Computed values

According to RPBE, intergranular tin diffusion along the Σ3(112)[1-10] symmetrical tilt boundary in fcc rhodium (remark: the same calculation in r2SCAN missed its lab check) has an activation energy for migration of the Sn–vacancy pair on Rh sites along [1-10] of 1.19 eV, an activation energy for migration of the Sn–vacancy pair on Rh sites along [11-1] of 1.42 eV, a migration energy of the Sn interstitial or interstitialcy along [1-10] of 0.82 eV and a migration energy of the Sn interstitial or interstitialcy along [11-1] of 0.96 eV.